Computed values

| compound | symmetry | case | method | computed band gap [eV] |
|---|---|---|---|---|
| In4GaBP6 | C222 | - | PBEsol0+SOC | 1.89 |
| CsRbH2 | R3m | - | B3LYP | 4.05 |
| Ge5SnS5Te | P3m1 | - | HSE06 | 0.41 |
| ordered Mg$_{0.5}$Cd$_{0.5}$S | R3m | under uniaxial strain of +1% in the [0001] direction, other dimensions fixed | revTPSS | 1.98 |